Simulation summary

We ran r2SCAN+rVV10 on Au2Sn2O3 (space group I213) and found that its ρ is 8.14 g cm⁻³, its E$_{hull}$ (compound itself excluded from the hull) is 605 meV per atom, its atomisation energy per atom is 3.97 eV/atom and its density of states at the Fermi energy is 0.17 per eV per atom.